{"formula": "3C-SiC", "sg": "F-43m", "case": "Ag on Si's site, 3C polytype, charge -2, spin 1/2, about C3v symmetry, nucleus: Si with 4 C at 1.84 to 1.91 Å, 1.84 Å from the atom with the most spin, mean of 3 alike", "xc": "r2SCAN on HSE06 geometries", "net spin on the atom (in its Voronoi cell) [electrons]": 0.006}
{"formula": "the reaction Ni(cyclo[CCHCHCHCH])* → Ni* + cyclo[CCHCHCHCH]* on Al-terminated Ni2Al3(10-11)", "xc": "RPBE//rev-vdW-DF2", "remark": "this method puts whole depositions too far uphill", "reaction energy (each species adsorbed separately) [eV]": 0.53}